Calculated properties

Crystal; Space group; Method; Result
Zr2CBi; R3m; r2SCAN; "bare Drude plasma energy 5.05 eV; lowest of the three principal unscreened plasma energies 2.92 eV; lowest volume plasmon energy Ep 17.85 eV; αs (opaque sample) 43 %; VLT (10 nm film) 30 %; bandwidth of hyperbolic dispersion 0.00 eV"
CaLa2Ru6P6; Immm, #71; r2SCAN; formation enthalpy -1.11 eV/atom